SrPt2Al9 (P6/mmm) was studied in TPSS, where its calculated electronic band gap equals 0.00 eV.
Within evGW@r²SCAN, BiPTe2IBr (Pm, No. 6) is found to have a calculated electronic band gap of 1.04 eV.
Within HSEsol, InLuY2O (P4/mmm, No. 123) is found to have a calculated electronic band gap of 0.00 eV.
Within r²SCAN+D3(BJ), Sc4Se3STe2 (C2, No. 5) ((010)-plane biaxial strain: +2%) is found to have a calculated electronic band gap of 1.16 eV.